Simulation summary

formula, system, functional, remark, result
Mg-doped antipolar orthorhombic Pbca ZrO2 with 3.12% Mg on the cation sites and 1.56% charge-compensating O vacancies on the O sites, "coherent with the (001) plane of the polar phase at 0% biaxial strain, in its own most stable orientation, one SQS supercell (Zr31MgO63)", r²SCAN+rVV10, -, average effective coordination number of Mg 5.9; mean Mg bond length 2.127 Å; average effective coordination number of Zr 6.8; mean Zr bond length 2.144 Å; average effective coordination number of O 3.4; mean O bond length 2.142 Å
Be-alloyed rock-salt MgO containing 4 Be in place of Mg per 16 formula units, "one quasi-random supercell, (111)-oriented film, -2% epitaxial strain, P1 symmetry", r²SCAN+rVV10, not checked against measurements; for one orientation of the dopants, effective CN of Mg atoms 5.8; maximum displacement d_max of Mg from its ideal site 0.17 Å; maximum displacement d_max of O from its ideal site 0.36 Å
8-formula-unit SrHfO3 perovskite supercell with 1 Mg substituted for Sr, "stress-free, space group Pm", r²SCAN+rVV10, not checked against measurements, effective CN of Mg atoms 4; maximum displacement d_max of Mg from its ideal site 0.81 Å; mean hafnium–ligand distance 2.079 Å; minimum bond length around Hf 2.032 Å; effective CN of Hf atoms 6; maximum displacement d_max of Hf from its ideal site 0.10 Å
polar orthorhombic (Pca21) Hf0.5Zr0.5O2 with Mg on 3.12% of the cation sites and compensating vacancies on 1.56% of the O sites, "(001) film at +2% biaxial strain, one quasi-random Zr16Hf15MgO63 cell", r²SCAN+rVV10, -, average effective coordination number of Mg 5.1; mean Mg bond length 2.091 Å; average effective coordination number of Hf 6.6; mean Hf bond length 2.139 Å; average effective coordination number of Zr 6.5; mean Zr bond length 2.153 Å
oxygen-deficient Mg-doped rutile TiO2 (2 Ti-site Mg and 2 O vacancies in 8 f.u.), "most stable configuration found, fully relaxed cell, P1 symmetry", r²SCAN+rVV10, not checked against measurements; the rutile cell is probably only metastable, effective CN of Mg atoms 5; maximum displacement d_max of Mg from its ideal site 0.50 Å; maximum displacement d_max of O from its ideal site 0.65 Å
wurtzite-structure ZnO with 66.7% of its cation sites occupied by Mg, "(0001)-oriented film at -1% biaxial strain, single Mg32Zn16O48 special quasirandom structure", r²SCAN+rVV10, -, average effective coordination number of Mg 4.0; mean Mg bond length 1.958 Å; average effective coordination number of Zn 4.0; mean Zn bond length 1.970 Å; average effective coordination number of O 4.0; mean O bond length 1.962 Å
HfO2:Mg (3.12 cat%) in the monoclinic P21/c phase with compensating V_O on 1.56% of sites, "coherent with the (001) plane of the polar phase at 0% biaxial strain, in its own most stable orientation, one SQS supercell (Hf31MgO63)", r²SCAN+rVV10, -, average effective coordination number of Mg 5.8; mean Mg bond length 2.116 Å; average effective coordination number of Hf 6.7; mean Hf bond length 2.121 Å; average effective coordination number of O 3.4; mean O bond length 2.122 Å
layer-ordered wurtzite AlN with dopants filling adjoining basal planes in succession (Mg on 12.5% and Hf on 12.5% of all cation sites), "Al36Mg6Hf6N48 supercell, zero stress", r²SCAN+rVV10, -, average effective coordination number of Mg 3.9; mean Mg bond length 2.014 Å; average effective coordination number of Al 4.0; mean Al bond length 1.910 Å; average effective coordination number of Hf 3.9; mean Hf bond length 2.006 Å